DFT results

a-HfO2:OH (6.7 per nm²) with Mo(cht)(CO)2* from the Mo(cht)(CO)3 → Mo(cht)(CO)2* + CO step, reaction Mo(cht)(CO)2* + H2 → MoH(cht)(CO)2* + H* (with that H on an atom that held the fragment, with further changes of bonds), 1.19 nm² supercell; rev-vdW-DF2//r2SCAN+rVV10 (remark: not checked against measurements; one patch of a glass that a learned potential made; other bonds change too; the precursor's own reaction is doubtful; the reference surface relaxed to a lower form; the saddle may be that of another motion; the surface rearranged as it relaxed); activation barrier (from the adsorbed state): 0.88 eV; transition-state energy (relative to the separated reactants): 0.78 eV
clean (111) facet of Rh, reaction MoOCl4 → MoCl4* + O*, 0.99 nm² supercell; rev-vdW-DF2//r2SCAN+rVV10 (remark: r2SCAN+rVV10 missed its lab check on barriers; a lower path may exist; a lower, reacted state exists; its electronic state is in doubt; r2SCAN+rVV10's magnetism here may be an artefact); activation barrier (from the adsorbed state): 0.89 eV
pristine cubic TaN(100), distorted, reaction Hf(NMe2)4 → C8H23HfN4* + H* (by C-H scission, on the surface's metal atoms; Hf(NMe2)4 = tetrakis(dimethylamido)hafnium), 1.54 nm² supercell; rev-vdW-DF2//r2SCAN+rVV10 (remark: r2SCAN+rVV10 missed its lab check on barriers; a structure isn't fully relaxed; includes a rearrangement of the surface; its electronic state is in doubt; the ideal slab's distortion is peculiar to this cell); activation barrier (from the adsorbed state): 0.56 eV
pristine (100) surface of TiN, reaction Hf(MeCp)2Me2 → C14H19Hf* + H* (by C-H scission, on the surface's metal atoms; Hf(MeCp)2Me2 = dimethylbis(methylcyclopentadienyl)hafnium), 1.78 nm² supercell; r2SCAN+rVV10 (remark: this method missed its lab check on barriers); activation barrier (from the adsorbed state): 1.47 eV; transition-state energy (relative to the separated reactants): 0.24 eV